First-principles data

germanium diiodide [P3̄m1], sheet, 1-layer slab | LDA | cleavage energy E_cl 0.1 J/m²
IrPS3Se [C2/m], sheet, 1 layer | MACE-MPA-0+D3(BJ) (machine-learned potential) | cleavage energy E_cl 0.4 J/m²